Simulation summary

We ran LDA on wurtzite-structure GaN with 16.7% of its cation sites occupied by Lu ((0001) film, +1% biaxial strain, one Ga₄₀Lu₈N₄₈ SQS) (remark: not checked against measurements) and found that its κ⊥ (static, perpendicular to c, fixed strain) is 10.52 and its ε33^S (static) is 12.28.
When an In atom (neighbours O at 2.08, 2.09, 2.12, 2.28 and 2.38 Å; nearest metal In at 3.29 Å; 4.12 Å from the defect) at an O vacancy (charge +1; the missing O was bonded to 4 In; nearest metals In at 1.9 Å, In at 2.2 Å, In at 2.3 Å, In at 2.6 Å and In at 3.6 Å) in amorphous In₂O₃ is calculated with HSE06 on r²SCAN geometries (remark: a learned potential made the glass; it may ionize in a larger cell; this form is never the stable one in HSE06), the local s spin magnetization inside the PAW sphere is 0.007 electrons, the p spin population ρp inside the atom's PAW sphere is 0.000 electrons and the local d spin magnetization in the PAW sphere is 0.001 electrons.
We ran a collision-limit estimate on ωB97M-V//PBE0-D3(BJ) on the gas-phase reaction BiCl2(NMe2) → BiCl2 + NMe2 (remark: not checked against measurements) and found that its log10 k∞ (s⁻¹), upper bound, 200 °C is -0.8, its log10 k∞ (s⁻¹), upper bound, 300 °C is 2.6 and its log10 k∞ (s⁻¹), upper bound, 400 °C is 5.1.
When ScH⁻ formation by electron attachment to gas-phase ScH₂ with loss of a neutral hydrogen atom is calculated with B2GP-PLYP-D3(BJ)//ωB97X-D3(BJ) (remark: not checked against measurements), the thermodynamic energy threshold E_thr at 0 K is 2.07 eV.
We ran r²SCAN ΔSCF on r²SCAN+rVV10 geometries on a surface Co atom (bonded to 7 Si, and to Cl of the adsorbate; 0.5 Å below the adsorbate-free surface's top heavy atom) beside reacted SiH2Cl2 (split into ClH2Si (on Co and Si) and Cl (on Co and Si)) on CoSi₂(111) without adsorbates, its outer trilayer consisting of one Co plane between two Si planes (θ = 0.91 nm⁻²) (remark: its lab check passed, but had no case like this; other products may be lower) and found that its binding energy offset of the cobalt 2p3/2 photoemission peak from the substrate's own peak is -0.29 eV, its initial-state contribution to the substrate-referenced cobalt 2p3/2 binding-energy shift is -0.13 eV and its final-state component of the Co 2p3/2 CLS (referenced to the substrate line) is -0.16 eV.
When the polar dissociation of an isolated BCl₂(OH₂) molecule to BCl₂⁻ and H₂O⁺ by electron impact is calculated with PBE0-D3(BJ)//ωB97X-D3(BJ) (remark: not checked against measurements), the thermodynamic energy threshold E_thr at 0 K is 11.61 eV.
When F on O's site next to a vacancy of O in alpha-Al2O3 (R-3c) (charge 0, spin 1/2, about C1 symmetry, nucleus: O with 4 Al at 1.85 to 2.01 Å, 3.06 Å from the atom with the most spin) is calculated with r²SCAN on HSE06 geometries, the ¹⁷O NQCC is 2.42 MHz and the net unpaired spin inside the atomic Voronoi polyhedron is 0.043 electrons.
We ran r²SCAN+rVV10//rev-vdW-DF2 on AlH(N(CH3)3) adsorbed on Al-terminated RuAl(100) (remark: the same calculation in rev-vdW-DF2 missed its lab check) and found that its ΔE_form (ref. Al(s), CH₄(g), NH₃(g), H₂(g)) is 2.56 eV.
We ran GGA-PBEsol on the band of the O-H stretch of hydrogen-bonded OH bonded to Si (the lower in wavenumber of 2 such; one mode per cell) at the reacting site after the step O-H* + Mo(NtBu)2(NMe2)2 → O-Mo(NtBu)2(NMe2)* + HNMe2 on α-cristobalite SiO2(101) with 4.9 single silanols per nm² (1.6 nm² cell) (remark: such values missed their lab check in r2SCAN+rVV10; the product may have lower forms) and found that its harmonic normal-mode frequency is 2735 1/cm.
When the aqueous cleavage of the Si-N bond of Si(NH2)2F-NH2 (a cluster model of silicon nitride) by OH⁻ (3 further explicit waters, etchant at 1 mol/L, associative path) is calculated with ωB97M-V/C-PCM//B3LYP-D4 (remark: this method missed its lab check), the ΔG for forming the fourth intermediate, an adduct, from the isolated reactants at 25 °C is 1.8 kJ mol⁻¹ and the Gibbs energy ΔG of the post-reactive complex relative to the reactants at infinite separation (25 °C) is -37.0 kJ mol⁻¹.
When an O atom (bonded to 1 In and 3 Zn; 3.98 Å from the defect) at interstitial H (charge -1; as a hydroxyl; nearest metals Ga at 2.4 Å, Zn at 2.5 Å, Zn at 2.9 Å, Zn at 2.9 Å and Ga at 3.1 Å) in a-InGaZnO₄ obtained at a quenching rate of 3 K ps⁻¹ is calculated with LAK on r²SCAN geometries (remark: such values missed their lab check; a learned potential made the glass; metals trap two of the electrons, and in HSE06 such forms are almost never as stable as charge +1), the electric quadrupole coupling constant C_Q of the O-17 nucleus is 2.10 MHz.
When an O atom (bonded to N) of intact adsorbed NO on bare Cu(111) (coverage 1.14 per nm²) is calculated with r²SCAN on r²SCAN+rVV10 geometries, the ground-state partial charge on O from Bader analysis is -0.42 e, the Q_Bader of O (final state, incl. core-hole charge) is -0.46 e and the gain in QTAIM electron population of the adsorbate due to the core hole (exaggerates the charge transfer) is 1.08.
We ran RPBE on r²SCAN geometries on an added Ir atom in a-Ir₄₅Ta₅₅ (atom relaxed after insertion at the largest voids, unweighted mean over sites) (remark: not checked against measurements; a learned potential made the glass) and found that its heat of solution relative to bulk Ir is -0.54 eV and its solution energy at the saddle point of the lowest-barrier hop, relative to bulk Ir is 0.95 eV.
When MoO₂(NH₂)Br* → MoO₂Br* + NH₂* on the Mo/N-terminated β-Mo₂N(001) surface is calculated with harmonic transition-state theory on r²SCAN+rVV10//rev-vdW-DF2 (remark: the same calculation in rev-vdW-DF2 missed its lab check on barriers), the log10 kf(200 °C) in s⁻¹ is 3.4, the log10 kf(300 °C) in s⁻¹ is 5.1, the log10 kf(400 °C) in s⁻¹ is 6.4 and the log₁₀(k_−1/s⁻¹), reverse step, per site with θ = 1 for each reacting adsorbate, T = 300 °C is 12.1.
When a Ga atom (bonded to 4 O; 3.81 Å from the defect) at interstitial H (charge -1; as a hydroxyl; nearest metals Zn at 2.3 Å, Zn at 2.5 Å, In at 2.5 Å, In at 2.8 Å and Ga at 3.0 Å) in amorphous oxide with a metal composition of In:Ga:Zn = 3:1:1 is calculated with LAK on r²SCAN geometries (remark: such values missed their lab check; a learned potential made the glass; metals trap two of the electrons, and in HSE06 such forms are almost never as stable as charge +1; includes a lasting rearrangement of the glass), the ⁷¹Ga quadrupole coupling C_Q (eQV_zz/h) is -9.9 MHz.
We ran r²SCAN+rVV10 on Na adatom on free-standing 1H-WS₂ monolayer with a WS_3 vacancy cut from the upper face, one W removed with three of its S neighbours (relaxed adsorption geometry, approach from above, periodic sheet of 77 atoms) and found that its HOMO energy referenced to vacuum at the atom-bearing face is -4.82 eV and its E_LUMO vs. vacuum level on the side with the atom is -4.47 eV.
When the Ru_Hf defect in m-HfO₂ (most stable geometry for each charge state) is calculated with r²SCAN (remark: not checked against measurements), the ε(1+/0) − Ev is 1.37 eV, the pressure coefficient of the (+1/0) transition level relative to the valence band maximum is 6 meV/GPa and the pressure coefficient of EC − ε(+1/0) is 0 meV/GPa.
When gaseous IrOCl4⁺ (singlet, rearranged, cation of: tetrachlorooxoiridium) is calculated with PBE0-D3(BJ)//ωB97X-D3(BJ), the electronic energy of the triplet state with respect to the singlet state is 0.33 eV.
We ran transition-state theory on r²SCAN+rVV10 on a single N adatom on monolayer MoS2 (remark: this method missed its lab check on barriers; the adatom is metastable, as it's lower once it enters or rearranges the surface) and found that its k_hop per path along the easiest direction (T = 25 °C) is 9.9e-08 s⁻¹, its k_hop per path along the easiest direction (T = 100 °C) is 0.00085 s⁻¹, its k_hop per path along the easiest direction (T = 250 °C) is 26 s⁻¹ and its k_hop per path along the easiest direction (T = 400 °C) is 8200 s⁻¹.
We ran harmonic transition-state theory on r²SCAN+rVV10//rev-vdW-DF2 on the reaction RhCl(PF3)* → RhCl* + PF3* on Rh(111) precovered with 6.0 N per nm² (1.01 nm² cell) (remark: the same calculation in rev-vdW-DF2 missed its lab check on clean surfaces' barriers; the layer rearranges into a lower form than its reference; the layer has a lower arrangement that the search missed; the slab's lower magnetic state isn't used) and found that its log₁₀(k_−1/s⁻¹), reverse step, per site with θ = 1 for each reacting adsorbate, T = 300 °C is 1.3.
We ran r²SCAN+rVV10 on the band of the Ge-H stretch of GeH bonded to three Ge (one mode per cell) at the reacting site before the step O-H* + MoO2Cl2 → O-MoO2Cl* + HCl on Ge(100)-(2×1) with coadsorbed OH and H (one pair per dimer, all OH along one edge of the dimer row) (1.3 nm² supercell) (remark: not checked against measurements; this method's intensities are noisy on Si and Ge, and weak ones by twofold or more) and found that its surface-normal component of the infrared intensity per cell is 23 km/mol.
We ran B2GP-PLYP-D3(BJ)//ωB97X-D3(BJ) on the gas-phase dissociative ionization e⁻ + SnH3I → SnH2I + H⁺ + 2 e⁻ (remark: not checked against measurements) and found that its thermodynamic energy threshold E_thr at 0 K is 16.57 eV.
When a pair of neutral Te and Ba atoms in vacuum (lowest-energy electronic state found) is calculated with scalar-relativistic r²SCAN, the HOMO energy at 0.8 Å is -3.76 eV, the HOMO energy at 0.9 Å is -3.66 eV, the HOMO energy at 1 Å is -3.08 eV, the HOMO energy at 1.1 Å is -2.43 eV, the HOMO energy at 1.2 Å is -2.51 eV and the HOMO energy at 1.3 Å is -2.32 eV.
We ran PBE0-D3(BJ)//ωB97X-D3(BJ) on the gas-phase ion-pair formation e⁻ + Se(SiH3)2 → Se(SiH3)⁻ + SiH3⁺ + e⁻ (remark: not checked against measurements) and found that its thermodynamic energy threshold E_thr at 0 K is 8.83 eV.
When an F atom (in F4W; bonded to W; one of 3 alike) of reacted WF6 (split into F4W (on N and Si) and 2 × F (on Si)) on bare β-Si3N4(0001) (coverage 0.67 per nm²) is calculated with r²SCAN+rVV10 (remark: the surface is metastable, as it has a lower form; other products may be lower), the r(F-W) is 1.82 Å and the height relative to the topmost heavy atom of the surface before adsorption is 2.4 Å.
When an O vacancy holding two H in amorphous In-Ga oxide (In:Ga = 1:5) (mean over sites) is calculated with HSE06 (remark: a learned potential made the glass; not checked against measurements; the RPA puts such levels lower in energy), the Ec − ε(2+/0) is -0.03 eV and the position of the +2/0 charge-state transition below the conduction band bottom, once each charge state has taken any downhill hop is -0.01 eV.
We ran detailed balance with unit sticking on rev-vdW-DF2 on adsorbed SiH₃I on Si-terminated TaSi₂(101̄2) (remark: this method missed its lab check on binding energies) and found that its log10 of the desorption rate constant in s⁻¹ at 200 °C is 11.5, its log10 of the desorption rate constant in s⁻¹ at 300 °C is 12.1 and its log10 of the desorption rate constant in s⁻¹ at 400 °C is 12.5.
We ran rev-vdW-DF2 on the reaction Al(dmap)Cl2* → Al(dmap)Cl* + Cl* on Al/Ni-terminated NiAl(110) (dmap: 1-dimethylamino-2-propoxide) (remark: this method puts whole depositions too far uphill; an adsorbate has partly split) and found that its reaction energy with each species adsorbed separately is 0.17 eV.
When gaseous CFI (name: fluoroiodomethylene) is calculated with ωB97M-V without VV10//ωB97X-D3(BJ) (remark: not checked against measurements), the α_iso (static, electronic) is 7.72 Å³.
We ran r²SCAN+rVV10 on a surface Mo atom (bonded to 2 H and 10 Mo, and to S of the adsorbate; 0.1 Å above the adsorbate-free surface's top heavy atom) beside reacted H2S (split into S (on Mo) and 2 × H (on Mo)) on clean Mo(110) (θ = 0.89 nm⁻²) (remark: other products may be lower) and found that its r(Mo-H) is 2.01 Å, its length of the shortest molybdenum–molybdenum bond is 2.75 Å, its length of the longest molybdenum–molybdenum bond is 3.18 Å and its Mo–S bond length to the adsorbate is 2.75 Å.
We ran rev-vdW-DF2 on Ta(NH₂)Br/ε-TaN(101̄1) (N-terminated surface) and found that its Bader charge on the adsorbate (net) is 0.47 e, its Δφ on adsorption at 1.12 nm² per adsorbate is 0.14 eV and its largest harmonic frequency of the adsorbed species is 3415 1/cm.
When the gas-phase ligand exchange Ni(CH2CHCH2)Cp + SiH3N(CH3)2 → Ni(N(CH3)2)Cp + SiH3CH2CHCH2 is calculated with PW6B95-D3(BJ)//ωB97X-D3(BJ) (remark: not checked against measurements), the H(TS) − H(separated reactants) at 298 K on the triplet (S = 1) surface is 107.1 kJ mol⁻¹.